compound  system  method  remark  result
methyl-capped low-cristobalite SiO2(101) with 2.4 trimethylsiloxyl groups and 2.4 OH per nm²  etch step (*O)Si(CH3)3 + FNO(g) → (*O)SiF(CH3)2 + CH3(NO)(g) (FNO replacing CH3), 1.63 nm² cell  RPBE//r2SCAN+rVV10  r2SCAN+rVV10 missed its lab check on barriers; a lower path may exist  activation barrier (from the adsorbed state) 1.80 eV; transition-state energy (relative to the separated reactants) 1.84 eV; overall barrier (largest rise from any state to a later one, desorption included) 1.84 eV
H-covered Si(001)-2×1, calculated in a cell of four dimers  reaction H* + H* → H2(g) (recombinative desorption) at neighbouring atoms of two dimers in one row (Si-H and Si-H), 1.18 nm² cell  rev-vdW-DF2//r2SCAN+rVV10  r2SCAN+rVV10 missed its lab check on barriers  activation barrier 2.09 eV; reverse barrier (from the adsorbed products) -0.08 eV; overall barrier (largest rise from any state to a later one, desorption included) 2.25 eV